Computed values

crystal	space group	system	theory	remark	result
InGaNAs	Cm	(010) surface, 3.7 Å film	r2SCAN	-	electron affinity 3.6 eV
triclinic TeSeF	P-1	bismuth incorporated on the selenium sublattice (Bi_Se), 1 in 12	HSE06+D3(BJ)	-	computed gap between filled and empty levels 0.000 eV
(010) orthorhombic Sn₂Ni surface	Pnma	6.0 Å film	HSE06	-	computed band gap 0.0 eV
(11-20) rhombohedral Al₃In₂P₅ surface	R3m	6.0 Å film	PBEsol+D3(BJ)	doubtful: it includes the strain energy of another functional's geometry	surface energy 1.1 J/m2